First-principles data

r²SCAN+U predicts that TlCr2OsO8 [Cmmm, #65] has a density of states at the Fermi level of 0.31 per eV per atom.
DFT-r2SCAN predicts that YNi3Zn2 [Cmmm] has a density of states at the Fermi level of 0.71 per eV per atom.
DFT-r2SCAN predicts that Tb3WB7 [Cmcm, #63] has a density of states at the Fermi level of 0.13 per eV per atom.
DFT-r2SCAN predicts that NiCu3Au2 [Cmmm] has a density of states at the Fermi level of 0.32 per eV per atom.
DFT-r2SCAN gives V3Mo7 [C2/m] a density of states at the Fermi level of 0.47 per eV per atom.
DFT-r2SCAN predicts that La3Ni9Si2 [Immm] has a density of states at the Fermi level of 0.63 per eV per atom.
DFT-r2SCAN predicts that Eu2Pt3CuSi4 [P-4m2, #115] has a density of states at the Fermi level of 0.63 per eV per atom.
DFT-r2SCAN gives Pa6C5H [C2/m, #12] a density of states at the Fermi level of 0.62 per eV per atom.
DFT-r2SCAN predicts that MoCoP2 [Pnma, #62] has a density of states at the Fermi level of 0.24 per eV per atom.
DFT-r2SCAN predicts that Y3Pt8Cu [R3m] has a density of states at the Fermi level of 0.53 per eV per atom.
DFT-r2SCAN predicts that YIn5 [Cmmm, #65] has a density of states at the Fermi level of 0.47 per eV per atom.
DFT-r2SCAN gives Y2RuGa2 [C2/m] a density of states at the Fermi level of 0.66 per eV per atom.
DFT-r2SCAN predicts that SrAuIn2 [P2_1/m, #11] has a density of states at the Fermi level of 0.38 per eV per atom.
DFT-r2SCAN predicts that Co3ZnB2 [C2/m] has a density of states at the Fermi level of 0.33 per eV per atom.
DFT-r2SCAN predicts that Sc6BiP2S3 [C2/m, #12] has a density of states at the Fermi level of 0.38 per eV per atom.
DFT-r2SCAN predicts that Zr4AuZn5 [C2/m, #12] has a density of states at the Fermi level of 0.56 per eV per atom.
DFT-r2SCAN gives CuPdAsO6 [P-31c] a density of states at the Fermi level of 0.30 per eV per atom.
DFT-r2SCAN predicts that Zr5Ru [P4/mmm, #123] has a density of states at the Fermi level of 0.94 per eV per atom.
r²SCAN+rVV10 predicts that Sr5In2Bi6 [Pbam, #55] has a density of states at the Fermi level of 0.019 per eV per atom.
DFT-r2SCAN predicts that BaRu4Ge4 [I4/m, #87] has a density of states at the Fermi level of 0.31 per eV per atom.
DFT-r2SCAN predicts that Bi3CmRu4O14 [R-3m, #166] has a density of states at the Fermi level of 0.26 per eV per atom.
DFT-r2SCAN predicts that Mg3Al4 [R-3m, #166] has a density of states at the Fermi level of 0.34 per eV per atom.
DFT-r2SCAN predicts that PtSb [P2_1/m, #11] has a density of states at the Fermi level of 0.43 per eV per atom.
DFT-r2SCAN predicts that Rh6In5Al [Cmmm, #65] has a density of states at the Fermi level of 0.54 per eV per atom.